Simulation summary

## Si0.5Ge0.5(100)-(2×1) with one Cl per dimer atom, after F substitution of 3.3 Cl per nm², cell area 1.23 nm²
r2SCAN+rVV10 results
remark: from a provisional projection; one random arrangement of the alloy
mean ICOHP of the intact back bonds to Ge, Si before the modification (surface Si bonded to 1 F of the added atoms): -5.25 eV
mean ICOHP of the intact back bonds to Ge, Si after the modification (surface Si bonded to 1 F of the added atoms): -5.41 eV